{"formula": "Sr3DyO4", "sg": "C2/m", "xc": "r2SCAN+rVV10", "width of the clear window above the lowest plasmon [eV]": 2.91, "width of the hyperbolic range of photon energy [eV]": 0.00, "chroma C*": 92, "lightness L*": 55, "redness a*": 52, "yellowness b*": 76}
{"formula": "lanthanum gallium aluminum nitride La2Ga3AlN6", "sg": "P1", "xc": "an optimally tuned hybrid with spin-orbit coupling", "calculated band gap [eV]": 2.8}